Computed values

Crystal; Space group; Case; Theory; Remark; Result; lab value
Ir₃In; Pm3̄m; -; DFT (LDA); -; lowest zone-center optical phonon frequency (negative if imaginary) 104.8 cm^-1; -
Ti₂InN; R3m; -; optB88-vdW; -; computed band gap Eg 0.00 eV; Ti2InN (Cr2AlC type, P63/mmc): band gap 0 eV (a metal, no gap)
Hf₃C₂N; P3̄m1; -; DFT-HSE06; -; E_form -1.37 eV/atom; -
ordered ScZr₀.₅Ti₀.₅Au₄; I4/mmm; -; DFT-PBEsol; -; net spin moment 0.04 μB/atom; -
NbTiSb; P4/nmm; -; HSE12s; -; volume 18.6 Å³ per atom; -
ordered SnPbS₁.₅Se₀.₅; Pmmm; -; DFT-PBEsol; -; bulk modulus B0 59 GPa; -
Si₂S₃O; C2; -; DFT-PBEsol; -; bulk modulus B0 29 GPa; -
Ba2PdLi; R3m; on the lattice of Ba2NiLi; TPSS; -; "near-Fermi-level density of states (DOS, window half-width ≈ 0.2 eV) 0.969 states/eV per atom; average electron speed at the Fermi level 2.726 10⁵ m/s"; -
HfZr₂MoN₄; I4/mmm; -; PET-OMat-S (machine-learned potential); -; volume 11.5 Å³ per atom; -
In₂CdF₄; I4/mmm; (001)-plane biaxial strain: +2.4%; r2SCAN+rVV10; -; volume 16.6 Å³ per atom; -
Cd₇S₂Se₂Te₃; R3m; -; PBEsol+D3(BJ); doubtful: so small a gap may close between the k-points; computed band gap Eg 0.06 eV; -
Y₄BiP₂Se; P2/m; -; DFT-PBEsol; -; E_form -1.57 eV/atom; -
Ce₃SnO₈; Pm3̄m; -; DFT-HSE06; -; E_form -3.02 eV/atom; -
MgBeSi₂P₄; I4̄; -; PET-OMAD-S (machine-learned potential); -; E_form -0.35 eV/atom; -
Ni3AuSn2; P6/mmm; on the lattice of Ni3InSn2; DFT-r2SCAN; -; net spin moment 0.00 μB/atom; -
LaAgZnIn; F4̄3m; -; DFT-PBEsol; -; "near-Fermi-level density of states (DOS, window half-width ≈ 0.2 eV) 0.410 states/eV per atom; average electron speed at the Fermi level 7.548 10⁵ m/s; Hill-averaged shear modulus GH 27.34 GPa; Hill-averaged Young's modulus 72.82 GPa; C11 105.2 GPa; C12 55.80 GPa"; -
InGa₂Ge; R3̄m; -; DFT-r2SCAN; -; E_form 0.25 eV/atom; -
Ag2ZnSiS2Se2; Fmm2; -; DFT-r2SCAN; -; "a-axis length 7.536 Å; b lattice parameter 7.776 Å; c-axis lattice parameter 12.24 Å; volumetric mass density 4.921 g/cm3; mean nearest-neighbour distance 2.311 Å; mean bond length at the Se site for 4-fold coordination 2.516 Å"; -
diamond cubic tin; -; -; DFT-r2SCAN; -; "a-axis length 6.567 Å; volumetric mass density 5.569 g/cm3; mean nearest-neighbour distance 2.844 Å; mean bond length at the Sn site for 4-fold coordination 2.844 Å"; a = 6.47 Å (alpha, 286 K), density 5769 kg/m³ (α, 293 K)
ordered In₀.₇₅Al₀.₂₅Sb₀.₇₅As₀.₂₅; Cm; ε_[100] = -1.5%, uniaxial; mBJ; -; computed band gap Eg 0.64 eV; -
TaGa; P2₁/m; -; DFT-HSE06; -; "near-Fermi-level density of states (DOS, window half-width ≈ 0.4 eV) 0.195 states/eV per atom; maximum zone-centre phonon frequency ω_max of the modelled cell 304.7 cm^-1"; -
La₃CAs; Pm3̄m; -; MS1; -; E_form -0.51 eV/atom; -
Ga5N4Sb; Cm; -; vdW-DF2; doubtful: it includes the strain energy of another functional's geometry; E_form -0.04 eV/atom; -
delta-tungsten carbide; -; ε_[0001] = +1.6%, uniaxial; DFT-r2SCAN; without LO-TO splitting; highest optical phonon frequency at Γ 604 cm^-1; -
Mg2Cd5Se7; R3m; -; HISS; -; computed band gap Eg 2.23 eV; -
Ca₂PbBr₆; C2/m; -; vdW-DF2; -; lowest zone-center optical phonon frequency (negative if imaginary) 20.55 cm^-1; -
lutetium stannate; C2/m; -; SevenNet-l3i5 (machine-learned potential); -; E_form -2.49 eV/atom; -
Ag2HgSnTe4; I-42m; -; DFT-PBEsol; -; "Hill-averaged shear modulus GH 13.17 GPa; Hill-averaged Young's modulus 35.99 GPa; C11 55.96 GPa; C12 39.48 GPa; C13 39.98 GPa; C33 54.27 GPa"; -
Ti₂AgPdGa₂; P6̄m2; -; PET-OMAD-S (machine-learned potential); without LO-TO splitting; highest optical phonon frequency at Γ 257 cm^-1; -
antifluorite dicalcium germanide; -; (001)-plane biaxial strain: -0.75%; DFT-HSE06; -; computed lowest direct bandgap 1.028 eV; -
Gd₃RbNa₂S₆; C2/m; -; DFT-PBEsol; without LO-TO splitting; highest optical phonon frequency at Γ 270 cm^-1; -
Ga₃Al₂P₂Bi₃; R3m; -; DFT-PBEsol; -; E_form -0.06 eV/atom; -